First-principles data

Task: estimate the LAK on r2SCAN geometries result for an O atom (bonded to 1 In, 1 Ga and 1 Zn; 3.57 Å from the defect) at an O vacancy holding one H (charge +1; as H on metal; the missing O was bonded to 1 In, 1 Ga and 2 Zn; nearest metals Ga at 1.9 Å, Zn at 2.3 Å, Zn at 2.4 Å, In at 2.5 Å and Zn at 3.2 Å) in glassy InGaZnO₄ (remark: such values missed their lab check; a learned potential made the glass; the sign means little, as η is near 1).
Answer: ¹⁷O C_Q 4.53 MHz